Computed values

[DFT-LDA] C6H6TlIO2 in P-1, on the lattice of C6H6AlIO2: calculated band gap = 2.52 eV